Computed values

## SrAs(101̄0)/LaOCl(001) interface
r2SCAN+rVV10 with HSE06 band edges results
VBM of SrAs relative to LaOCl: 4.12 eV
CBM of SrAs relative to LaOCl: -0.915 eV

## Fm-3m BaSe(100) on Fd-3m Ge(111)
r2SCAN+rVV10 with HSE06 band edges results
VBM of BaSe relative to Ge: -2.16 eV
CBM of BaSe relative to Ge: -0.165 eV

## RbTbS₂(0001)/Cs₂S₃(110) interface
r2SCAN+rVV10 with HSE06 band edges results
remark: 4f levels left out
VBM of RbTbS₂ relative to Cs₂S₃: 0.449 eV
CBM of RbTbS₂ relative to Cs₂S₃: 1.16 eV

## SrCO₃(001)/Ba₂TiSi₂O₈(110) interface, coincidence cell 2
r2SCAN+rVV10 with HSE06 band edges results
VBM of SrCO₃ relative to Ba₂TiSi₂O₈: 0.136 eV
CBM of SrCO₃ relative to Ba₂TiSi₂O₈: 0.677 eV

## B(011̄2)/LiZnN(110) interface, coincidence cell 2
r2SCAN+rVV10 with HSE06 band edges results
VBM of B relative to LiZnN: 0.979 eV
CBM of B relative to LiZnN: 1.13 eV

## hexagonal BN(0001)/GaSb(111)A interface, coincidence cell 2
r2SCAN+rVV10 with HSE06 band edges results
VBM of BN relative to GaSb: -2.87 eV
CBM of BN relative to GaSb: 2.04 eV

## VFeSb(100)/PbS(100) interface
r2SCAN+rVV10 with HSE06 band edges results
VBM of VFeSb relative to PbS: -0.00579 eV
CBM of VFeSb relative to PbS: 0.996 eV

## PbS(100)/Li₃P(101̄1) interface, coincidence cell 2
r2SCAN+rVV10 with HSE06 band edges results
VBM of PbS relative to Li₃P: 0.0940 eV
CBM of PbS relative to Li₃P: -0.748 eV

## trigonal SiO₂(011̄1)/La₂SiO₅(010) interface
r2SCAN+rVV10 with HSE06 band edges results
VBM of SiO₂ relative to La₂SiO₅: -0.922 eV
CBM of SiO₂ relative to La₂SiO₅: 0.700 eV

## CdAs₂(110)/ScAlN₂(100) [wurtzite (11-20)] interface
r2SCAN+rVV10 with HSE06 band edges results
VBM of CdAs₂ relative to ScAlN₂: 0.102 eV
CBM of CdAs₂ relative to ScAlN₂: -3.20 eV

## F-43m GaN(110) on Fdd2 Au2O3(010)
r2SCAN+rVV10 with HSE06 band edges results
VBM of GaN relative to Au₂O₃: -0.295 eV
CBM of GaN relative to Au₂O₃: 0.208 eV

## Fm-3m Li2Se(110) on I-43d Sc4C3(110)
r2SCAN+rVV10 with HSE06 band edges results
VBM of Li₂Se relative to Sc₄C₃: -3.09 eV
CBM of Li₂Se relative to Sc₄C₃: -0.384 eV

## CaCN₂(011̄2)/Ca₃GeO(001) interface
r2SCAN+rVV10 with HSE06 band edges results
VBM of CaCN₂ relative to Ca₃GeO: -3.84 eV
CBM of CaCN₂ relative to Ca₃GeO: 0.406 eV

## ZrSe₃(001)/SnO(001) interface
r2SCAN+rVV10 with HSE06 band edges results
VBM of ZrSe₃ relative to SnO: -0.769 eV
CBM of ZrSe₃ relative to SnO: -0.0642 eV

## Sr₂GeSe₄(100)/As₂Te₃(001) interface, coincidence cell 2
r2SCAN+rVV10 with HSE06 band edges results
VBM of Sr₂GeSe₄ relative to As₂Te₃: -1.08 eV
CBM of Sr₂GeSe₄ relative to As₂Te₃: 0.884 eV

## R-3c Al2O3(01-12) on Pnma SrCaGe(100), fit 2
r2SCAN+rVV10 with HSE06 band edges results
VBM of Al₂O₃ relative to SrCaGe: -4.71 eV
CBM of Al₂O₃ relative to SrCaGe: 2.63 eV

## MgF₂(110)/ZnPtF₆(011̄2) interface
r2SCAN+rVV10 with HSE06 band edges results
VBM of MgF₂ relative to ZnPtF₆: -1.58 eV
CBM of MgF₂ relative to ZnPtF₆: 3.78 eV

## Mg₃NF₃(100)/tetragonal PbTiO₃(210) interface
r2SCAN+rVV10 with HSE06 band edges results
VBM of Mg₃NF₃ relative to PbTiO₃: -0.312 eV
CBM of Mg₃NF₃ relative to PbTiO₃: 2.31 eV

## BaWO₄(001)/InP(100) interface
r2SCAN+rVV10 with HSE06 band edges results
VBM of BaWO₄ relative to InP: -3.78 eV
CBM of BaWO₄ relative to InP: 1.05 eV

## Ca₄Sb₂O(001)/SnO₂(100) interface, coincidence cell 3
r2SCAN+rVV10 with HSE06 band edges results
VBM of Ca₄Sb₂O relative to SnO₂: 4.07 eV
CBM of Ca₄Sb₂O relative to SnO₂: 2.58 eV

## P4/nmm LaSF(001) on F-43m InP(100), fit 2
r2SCAN+rVV10 with HSE06 band edges results
VBM of LaSF relative to InP: -1.78 eV
CBM of LaSF relative to InP: -0.804 eV

## R-3m NaN3(01-12) on F-43m GaAs(100)
r2SCAN+rVV10 with HSE06 band edges results
VBM of NaN₃ relative to GaAs: -2.46 eV
CBM of NaN₃ relative to GaAs: 1.47 eV

## MgO(100)/Ba₂PdF₆(100) interface
r2SCAN+rVV10 with HSE06 band edges results
VBM of MgO relative to Ba₂PdF₆: 1.13 eV
CBM of MgO relative to Ba₂PdF₆: 3.80 eV

## TbNiSb(110)/CaSO₄(100) interface
r2SCAN+rVV10 with HSE06 band edges results
remark: 4f levels left out
VBM of TbNiSb relative to CaSO₄: 5.05 eV
CBM of TbNiSb relative to CaSO₄: -2.72 eV